Simulation summary

Crystal & Symmetry & Case & Method & Remark & Result \\
\hline
Mg replacing Ga near the interface between pseudomorphic Al$_{0.25}$Ga$_{0.75}$N and the GaN(0001) substrate & - & 4.0 Å into the Al0.25Ga0.75N from interface 1, the Ga face, (0001), of GaN against Al0.25Ga0.75N & HISS & one site in one model; the same calculation in HSE06 missed its lab check & transition level above valence band of GaN (0/-1) 0.46 eV \\
wurtzite polymorph of ZnO with Se substituting for 8.33 of every 100 anions & - & zero stress, Zn$_{48}$O$_{44}$Se$_4$ supercell, lowest-energy unconstrained polarization switching path found for 48 formula units & r²SCAN+rVV10 & - & volume per cation site (at the transition state) 25.23 Å³; c/a ratio (at the transition state) 1.610; calculated band gap (at the transition state) 1.14 eV \\
antipolar orthorhombic (Pbca) Hf$_{0.5}$Zr$_{0.5}$O$_2$ co-doped with 9.38 cat.% Al and 9.38 cat.% V & - & 0 GPa, Hf$_{13}$Zr$_{13}$Al$_3$V$_3$O$_{64}$ quasirandom supercell, single configuration & HSE06 on r²SCAN+rVV10 geometries & not checked against measurements & highest filled level relative to the polar Pca21 phase's (aligned at the anions) 0.11 eV; lowest empty level relative to the polar Pca21 phase's (aligned at the anions) 0.07 eV \\
sphalerite-type ZnS(110) with a 2:1 mix of molecular and dissociated (SH + H) H$_2$S, totaling one molecule per surface Zn & - & band of the rock of SH2 bonded to Zn (mixed with the wag of SH2 bonded to Zn; the higher in wavenumber of 2 such; one mode per cell) at the reacting site after the step S-H* + MoO2Cl2 → S-MoO2Cl* + HCl, cell covering 1.2 square nanometres & rev-vdW-DF2 & the product may have lower forms & harmonic wavenumber 630 cm-1 \\
θ-Al$_2$O$_3$ & C2/m & Ga$_{Al}$–N$_{O}$ pair, most stable geometry for each charge state & HSE06 & the supercell may bias an open shell's anisotropy; not checked against measurements & slope of the formation energy with tensile biaxial strain in the (001) plane (charge 0) -122 meV/%; slope of the formation energy with tensile strain under uniaxial stress along [100] (charge 0) -41 meV/% \\
aqueous [Fe(C4H2O4)(H2O)4]⁺ & - & octahedral, sextet, ligand bound by 2 carboxyl O; ligand, in any protonation state: maleate & B3LYP-D4/C-PCM with no outer waters & - & highest harmonic wavenumber 3811 cm-1 \\
SiCl4 adsorbed on Si-terminated tetragonal WSi2(112) precovered with 18.5 W per nm² & - & 1.24 nm² cell & optB88-vdW//rev-vdW-DF2 & the same calculation in rev-vdW-DF2 missed its lab check on clean surfaces; an adsorbed state may be short-lived; it may split as it lands; the layer is metastable & adsorption energy (negative if bound) -1.41 eV \\
Al(111) (clean) & - & band of the bend of CH bonded to Al and two C (mixed with the bend of CH bonded to two C; one mode per cell) at the reacting site after the step RuCp2 → Ru(C5H5)* + C5H5*, cell covering 1.1 square nanometres & rev-vdW-DF2 & such values missed their lab check in r2SCAN+rVV10; the product may have lower forms & harmonic wavenumber 710 cm-1 \\